First-principles data

According to r2SCAN+rVV10, MnPd₂Te₆ (C2/m) has a Drude plasma frequency of 3.13 eV, a square root of the mean-square Fermi velocity of 5.07 ×10⁵ m/s, a λ × ρ0 of 27.1 ×10⁻¹⁶ Ω m², a minimum plasma frequency of 2.70 eV, a maximum plasma frequency of 3.33 eV and a ρλ along the most favorable axis of 24.2 ×10⁻¹⁶ Ω m².
According to r²SCAN, La₂FeAl₃ (P6₃/mmc) has a Drude plasma frequency of 2.17 eV, a square root of the mean-square Fermi velocity of 2.37 ×10⁵ m/s and a λ × ρ0 of 28.0 ×10⁻¹⁶ Ω m².
At the r²SCAN level, SrAu₄Al₂ (I4/mmm) shows a Drude plasma frequency of 5.47 eV, a square root of the mean-square Fermi velocity of 8.44 ×10⁵ m/s, a λ × ρ0 of 14.6 ×10⁻¹⁶ Ω m², a minimum plasma frequency of 4.90 eV, a maximum plasma frequency of 5.73 eV and a ρλ along the most favorable axis of 13.0 ×10⁻¹⁶ Ω m².
At the r²SCAN level, CaNiCu (Cm) shows a Drude plasma frequency of 4.25 eV, a square root of the mean-square Fermi velocity of 4.91 ×10⁵ m/s, a λ × ρ0 of 14.1 ×10⁻¹⁶ Ω m², a minimum plasma frequency of 3.77 eV, a maximum plasma frequency of 4.58 eV and a ρλ along the most favorable axis of 11.7 ×10⁻¹⁶ Ω m².
At the r2SCAN+U level, CsV₂WO₈ (P-3m1) shows a Drude plasma frequency of 1.48 eV, a square root of the mean-square Fermi velocity of 3.82 ×10⁵ m/s, a λ × ρ0 of 86.9 ×10⁻¹⁶ Ω m², a minimum plasma frequency of 0.14 eV, a maximum plasma frequency of 1.81 eV and a ρλ along the most favorable axis of 58.1 ×10⁻¹⁶ Ω m².
According to r²SCAN, YPtGa₃ (I4mm) has a Drude plasma frequency of 5.20 eV, a square root of the mean-square Fermi velocity of 7.22 ×10⁵ m/s, a λ × ρ0 of 13.5 ×10⁻¹⁶ Ω m², a minimum plasma frequency of 5.00 eV, a maximum plasma frequency of 5.30 eV and a ρλ along the most favorable axis of 13.0 ×10⁻¹⁶ Ω m².
According to r²SCAN, MnFe₂ (C2/m) has a Drude plasma frequency of 2.67 eV, a square root of the mean-square Fermi velocity of 2.42 ×10⁵ m/s, a λ × ρ0 of 19.1 ×10⁻¹⁶ Ω m², a minimum plasma frequency of 1.52 eV, a maximum plasma frequency of 3.36 eV and a ρλ along the most favorable axis of 12.4 ×10⁻¹⁶ Ω m².
At the r2SCAN+rVV10 level, Nb2PdS6 (C2/m) shows a Drude plasma frequency of 1.65 eV, a square root of the mean-square Fermi velocity of 3.59 ×10⁵ m/s, a λ × ρ0 of 71.2 ×10⁻¹⁶ Ω m², a minimum plasma frequency of 0.24 eV, a maximum plasma frequency of 2.67 eV and a ρλ along the most favorable axis of 28.3 ×10⁻¹⁶ Ω m².
At the r²SCAN level, Tm₃Pt (Pnma) shows a Drude plasma frequency of 1.96 eV, a square root of the mean-square Fermi velocity of 2.03 ×10⁵ m/s, a λ × ρ0 of 29.0 ×10⁻¹⁶ Ω m², a minimum plasma frequency of 1.88 eV, a maximum plasma frequency of 2.02 eV and a ρλ along the most favorable axis of 26.3 ×10⁻¹⁶ Ω m².
At the r²SCAN level, PdAu₅Sn₈ (I-4) shows a Drude plasma frequency of 5.05 eV, a square root of the mean-square Fermi velocity of 7.75 ×10⁵ m/s, a λ × ρ0 of 15.9 ×10⁻¹⁶ Ω m², a minimum plasma frequency of 4.86 eV, a maximum plasma frequency of 5.41 eV and a ρλ along the most favorable axis of 14.3 ×10⁻¹⁶ Ω m².
According to r²SCAN, CaCu₂AlS₄ (I-42m) has a Drude plasma frequency of 1.62 eV, a square root of the mean-square Fermi velocity of 2.38 ×10⁵ m/s, a λ × ρ0 of 46.9 ×10⁻¹⁶ Ω m², a minimum plasma frequency of 0.65 eV, a maximum plasma frequency of 1.93 eV and a ρλ along the most favorable axis of 33.1 ×10⁻¹⁶ Ω m².
According to r²SCAN, Mn₃Zn (P4/mmm) has a Drude plasma frequency of 4.80 eV, a square root of the mean-square Fermi velocity of 4.85 ×10⁵ m/s, a λ × ρ0 of 10.8 ×10⁻¹⁶ Ω m², a minimum plasma frequency of 4.10 eV, a maximum plasma frequency of 5.12 eV and a ρλ along the most favorable axis of 9.64 ×10⁻¹⁶ Ω m².
At the r²SCAN level, LaScSi₃ (Cmcm) shows a Drude plasma frequency of 3.13 eV, a square root of the mean-square Fermi velocity of 4.33 ×10⁵ m/s, a λ × ρ0 of 23.8 ×10⁻¹⁶ Ω m², a minimum plasma frequency of 2.48 eV, a maximum plasma frequency of 4.02 eV and a ρλ along the most favorable axis of 15.2 ×10⁻¹⁶ Ω m².
At the r²SCAN level, Fe₂CoPt₂ (C2/m) shows a Drude plasma frequency of 5.33 eV, a square root of the mean-square Fermi velocity of 5.12 ×10⁵ m/s, a λ × ρ0 of 11.9 ×10⁻¹⁶ Ω m², a minimum plasma frequency of 5.28 eV, a maximum plasma frequency of 5.39 eV and a ρλ along the most favorable axis of 11.5 ×10⁻¹⁶ Ω m².
According to r²SCAN, Cu₅Ga (P-62m) has a Drude plasma frequency of 8.06 eV, a square root of the mean-square Fermi velocity of 10.6 ×10⁵ m/s, a λ × ρ0 of 8.26 ×10⁻¹⁶ Ω m², a minimum plasma frequency of 7.58 eV, a maximum plasma frequency of 8.94 eV and a ρλ along the most favorable axis of 6.87 ×10⁻¹⁶ Ω m².
At the r²SCAN level, ZrPd5As (P4/mmm) shows a Drude plasma frequency of 2.80 eV, a square root of the mean-square Fermi velocity of 3.64 ×10⁵ m/s, a λ × ρ0 of 25.4 ×10⁻¹⁶ Ω m², a minimum plasma frequency of 2.75 eV, a maximum plasma frequency of 2.82 eV and a ρλ along the most favorable axis of 22.6 ×10⁻¹⁶ Ω m².
At the r²SCAN level, BaCa₂Mg₉ (R-3m) shows a Drude plasma frequency of 3.80 eV, a square root of the mean-square Fermi velocity of 4.87 ×10⁵ m/s, a λ × ρ0 of 18.7 ×10⁻¹⁶ Ω m², a minimum plasma frequency of 3.74 eV, a maximum plasma frequency of 3.92 eV and a ρλ along the most favorable axis of 18.3 ×10⁻¹⁶ Ω m².
At the r²SCAN level, Ca2IrGa3 (R-3m) shows a Drude plasma frequency of 5.01 eV, a square root of the mean-square Fermi velocity of 6.81 ×10⁵ m/s, a λ × ρ0 of 13.9 ×10⁻¹⁶ Ω m², a minimum plasma frequency of 4.93 eV, a maximum plasma frequency of 5.18 eV and a ρλ along the most favorable axis of 13.3 ×10⁻¹⁶ Ω m².
At the r²SCAN level, YRh2Al5 (Immm) shows a Drude plasma frequency of 4.77 eV, a square root of the mean-square Fermi velocity of 5.78 ×10⁵ m/s, a λ × ρ0 of 13.6 ×10⁻¹⁶ Ω m², a minimum plasma frequency of 4.03 eV, a maximum plasma frequency of 5.33 eV and a ρλ along the most favorable axis of 11.0 ×10⁻¹⁶ Ω m².
According to r²SCAN, dichromium triselenide (P-1) has a Drude plasma frequency of 0.48 eV, a square root of the mean-square Fermi velocity of 2.07 ×10⁵ m/s, a λ × ρ0 of 481 ×10⁻¹⁶ Ω m², a minimum plasma frequency of 0.31 eV, a maximum plasma frequency of 0.64 eV and a ρλ along the most favorable axis of 286 ×10⁻¹⁶ Ω m².
According to r²SCAN, AcMgPtZn₂ (Imm2) has a Drude plasma frequency of 5.27 eV, a square root of the mean-square Fermi velocity of 6.60 ×10⁵ m/s, a λ × ρ0 of 12.0 ×10⁻¹⁶ Ω m², a minimum plasma frequency of 4.84 eV, a maximum plasma frequency of 5.54 eV and a ρλ along the most favorable axis of 10.6 ×10⁻¹⁶ Ω m².
At the r2SCAN+rVV10 level, BaRhBiSb (Cmcm) shows a Drude plasma frequency of 3.06 eV, a square root of the mean-square Fermi velocity of 4.66 ×10⁵ m/s, a λ × ρ0 of 26.9 ×10⁻¹⁶ Ω m², a minimum plasma frequency of 2.02 eV, a maximum plasma frequency of 3.86 eV and a ρλ along the most favorable axis of 18.5 ×10⁻¹⁶ Ω m².
At the r²SCAN level, Pd₆Zn₂B (Fm-3m) shows a Drude plasma frequency of 4.46 eV, a square root of the mean-square Fermi velocity of 6.42 ×10⁵ m/s and a λ × ρ0 of 17.3 ×10⁻¹⁶ Ω m².
At the r²SCAN level, TiV₂Pt₉ (P4/mmm) shows a Drude plasma frequency of 3.37 eV, a square root of the mean-square Fermi velocity of 3.17 ×10⁵ m/s, a λ × ρ0 of 15.8 ×10⁻¹⁶ Ω m², a minimum plasma frequency of 2.81 eV, a maximum plasma frequency of 3.61 eV and a ρλ along the most favorable axis of 13.9 ×10⁻¹⁶ Ω m².
According to r²SCAN, CaNiSn (C2/m) has a Drude plasma frequency of 3.59 eV, a square root of the mean-square Fermi velocity of 4.37 ×10⁵ m/s, a λ × ρ0 of 18.6 ×10⁻¹⁶ Ω m², a minimum plasma frequency of 2.74 eV, a maximum plasma frequency of 4.02 eV and a ρλ along the most favorable axis of 14.4 ×10⁻¹⁶ Ω m².
At the r²SCAN level, Mg3Ga11 (Immm) shows a Drude plasma frequency of 6.58 eV, a square root of the mean-square Fermi velocity of 9.92 ×10⁵ m/s, a λ × ρ0 of 12.1 ×10⁻¹⁶ Ω m², a minimum plasma frequency of 5.62 eV, a maximum plasma frequency of 7.39 eV and a ρλ along the most favorable axis of 9.83 ×10⁻¹⁶ Ω m².
According to r²SCAN, SrYS2 (R-3m) has a Drude plasma frequency of 4.46 eV, a square root of the mean-square Fermi velocity of 7.14 ×10⁵ m/s, a λ × ρ0 of 18.3 ×10⁻¹⁶ Ω m², a minimum plasma frequency of 3.92 eV, a maximum plasma frequency of 4.70 eV and a ρλ along the most favorable axis of 16.7 ×10⁻¹⁶ Ω m².
According to r²SCAN, YAg₂Sb₂ (Cmcm) has a Drude plasma frequency of 4.56 eV, a square root of the mean-square Fermi velocity of 8.30 ×10⁵ m/s, a λ × ρ0 of 21.3 ×10⁻¹⁶ Ω m², a minimum plasma frequency of 2.77 eV, a maximum plasma frequency of 5.42 eV and a ρλ along the most favorable axis of 15.6 ×10⁻¹⁶ Ω m².
At the r²SCAN level, Ca3Ni2As4 (C2/m) shows a Drude plasma frequency of 2.72 eV, a square root of the mean-square Fermi velocity of 3.88 ×10⁵ m/s, a λ × ρ0 of 28.7 ×10⁻¹⁶ Ω m², a minimum plasma frequency of 1.49 eV, a maximum plasma frequency of 3.64 eV and a ρλ along the most favorable axis of 19.1 ×10⁻¹⁶ Ω m².
According to r²SCAN, CaYIrGe₂ (C2/m) has a Drude plasma frequency of 3.12 eV, a square root of the mean-square Fermi velocity of 4.85 ×10⁵ m/s, a λ × ρ0 of 26.9 ×10⁻¹⁶ Ω m², a minimum plasma frequency of 1.36 eV, a maximum plasma frequency of 4.61 eV and a ρλ along the most favorable axis of 13.3 ×10⁻¹⁶ Ω m².
At the r²SCAN level, Mg2AgBi (P4/mmm) shows a Drude plasma frequency of 7.39 eV, a square root of the mean-square Fermi velocity of 11.5 ×10⁵ m/s, a λ × ρ0 of 11.0 ×10⁻¹⁶ Ω m², a minimum plasma frequency of 6.83 eV, a maximum plasma frequency of 7.65 eV and a ρλ along the most favorable axis of 10.5 ×10⁻¹⁶ Ω m².
At the r²SCAN level, Mg2RhAu5 (Pbam) shows a Drude plasma frequency of 4.01 eV, a square root of the mean-square Fermi velocity of 6.93 ×10⁵ m/s, a λ × ρ0 of 24.4 ×10⁻¹⁶ Ω m², a minimum plasma frequency of 3.72 eV, a maximum plasma frequency of 4.36 eV and a ρλ along the most favorable axis of 20.0 ×10⁻¹⁶ Ω m².